DFT results

Calculations on the (100) surface of orthorhombic Si₂CSn (#42) (5.5 Å thick) with DFT (PBEsol) yield a surface energy of 1.1 J/m².

With DFT (r2SCAN), we obtain for the neutral point defect V(Zr) (site 1 of 2) in tetragonal ordered Zr₀.₇₅Ti₀.₂₅N (#139) (calculated in a cell of 32 atoms) a mean outward shift of the defect site's first shell of neighbours of 0.057 Å and a largest shift of a host atom of 0.114 Å.

With rVV10, we obtain for a free-standing 2D crystal of monoclinic Mo₄WS₄Se₆ (#8) (N = 2 layers) (remark: doubtful) an ionization potential of 5.5 eV.

Calculations on the point defect Te(Cr) in hexagonal chromium disilicide (8.33% Te substitution) with DFT (r2SCAN) yield a lattice constant a of 4.460 Å, a lattice constant c of 6.378 Å, a mean distance from the doped site to its 10 nearest neighbours of 2.680 Å and a change in volume per atom of 5.445 %.

Calculations on the point defect P(Te) (next to 4 Cd) in monoclinic Cd₅MgTe₆ (#3) (on 1 of 12 sublattice sites) with DFT (r2SCAN) yield a lattice constant a of 6.487 Å, a lattice constant b of 6.488 Å, a lattice constant c of 10.23 Å, a mean distance from the doped site to its 4 nearest neighbours of 2.519 Å and a change in volume per atom of -2.862 %.

Calculations on trigonal AgCo (#164) with DFT (PBEsol) yield a density of states within about 0.4 eV of the Fermi level of 0.915 states/eV per atom, a spin polarisation near the Fermi level of -66.02 %, a shear modulus (Hill average) of 56.20 GPa, a Young's modulus (Hill average) of 150.5 GPa, an elastic constant C11 of 255.2 GPa and an elastic constant C12 of 136.1 GPa.

Calculations on a sheet of PtSSe (Pm) (1 layer) with DFT (PBEsol) yield a computed band gap of 1.5 eV.

With DFT (r2SCAN), we obtain for UReB4 (Cmmm) a volume of 10 Å³ per atom.

With hybrid DFT (HSE06), we obtain for monoclinic Sn₇BeRu₄ (#8) (short dopant–dopant distance) a density of states within about 0.4 eV of the Fermi level of 0.417 states/eV per atom.

Calculations on orthorhombic Ag₃PTe₄ (#31) with vdW-DF (remark: doubtful: it includes the strain energy of another functional's geometry) yield a formation energy of 0.1 eV per atom.

Calculations on tetragonal ZnAl₃Mn₄ (#139) with RPA@PBEsol (remark: doubtful: it includes the strain energy of another functional's geometry) yield an energy of mixing from MnAl and MnZn in the P4/mmm structure of -5.524 meV/atom.

Calculations on the point defect Cr(Si) in A15 Nb₃Si (#223) (on 1 of 8 sublattice sites) with DFT (r2SCAN) yield a substitution energy of 1.8 eV.

With DFT (r2SCAN), we obtain for rhombohedral Cu₂NiSr (#166) a lattice constant a of 4.121 Å, a lattice constant c of 15.53 Å, a density of 5.964 g/cm³, a mean distance to the nearest neighbour of 2.534 Å and a shortest distance between two atoms of 2.403 Å.

With DFT (PBEsol), we obtain for orthorhombic AgAuLa₂Mg₄ (#38) a formation energy of -0.4 eV per atom.

Calculations on the (100) surface of orthorhombic Rh₂Sb (#62) (5.7 Å thick) with hybrid DFT (HSE06) yield a density of states within about 0.4 eV of the Fermi level of 0.650 states/eV per atom.

With DFT (r2SCAN), we obtain for the neutral point defect V(B) in orthorhombic Al₃BP₂As₂ (#25) (calculated in a cell of 72 atoms) a mean outward shift of the defect site's first shell of neighbours of 0.131 Å and a largest shift of a host atom of 0.303 Å.